Calculated properties

4H-SiC (P63mc), Sc on Si's site next to interstitial C, 4H polytype, charge -2, spin 1/2, on the quasi-cubic site of Si, about Cs symmetry, nucleus: C with 4 Si at 1.86 to 1.94 Å, 2.69 Å from the atom with the most spin, mean of 2 alike / r²SCAN on HSE06 geometries (remark: in a test radical the isotropic part was over 25% off the all-electron value) / isotropic ¹³C hyperfine coupling a 39.2 MHz / axial ¹³C hyperfine coupling b (A∥ = a + 2b) 2.89 MHz
cubic diamond (C), substitutional Fe, charge -1, spin 1/2, about C3v symmetry, nucleus: C with 3 C at 1.49 to 1.52 Å and 1 Fe at 1.75 Å, 1.75 Å from the atom with the most spin, mean of 3 alike / PBEsol on HSE06 geometries / isotropic ¹³C hyperfine coupling a -7.63 MHz / axial ¹³C hyperfine coupling b (A∥ = a + 2b) 1.88 MHz / net spin on the atom (in its Voronoi cell) 0.016 electrons